{"formula": "InGaZnO4 in the amorphous phase", "case": "Ga atom (bonded to 5 O; 3.83 Å from the defect) at interstitial H (charge +1; as a hydroxyl; nearest metals In at 2.3 Å, Ga at 2.4 Å, In at 2.5 Å, Ga at 2.6 Å and Ga at 2.9 Å)", "xc": "HSE06 on r2SCAN geometries", "remark": "such values missed their lab check; a learned potential made the glass", "quadrupole coupling C_Q of ⁷¹Ga [MHz]": 10.9}
{"formula": "Ga2O3 in the amorphous phase", "case": "Ga atom (bonded to 4 O; 3.71 Å from the defect) at an O vacancy (charge +2; the missing O was bonded to 3 Ga; nearest metals Ga at 2.0 Å, Ga at 2.1 Å, Ga at 2.7 Å, Ga at 3.0 Å and Ga at 3.0 Å)", "xc": "r2SCAN meta-GGA", "remark": "such values missed their lab check; a learned potential made the glass", "quadrupole coupling C_Q of ⁷¹Ga [MHz]": 16.9, "field-gradient asymmetry η": 0.64}